{"compound": "Li2AlGaTe4", "space_group": "I-4", "method": "optB88-vdW", "hole mass (harmonic mean over directions) [m_e]": 0.366}
{"compound": "NaCl-type magnesium selenide", "system": "+3% uniaxial strain along [110], other dimensions held", "method": "DFT (PBE)", "hole mass (harmonic mean over directions) [m_e]": 0.339, "energy relative to the unstrained cell [meV/atom]": 6.748, "uniaxial stress, positive in tension [GPa]": 3.249}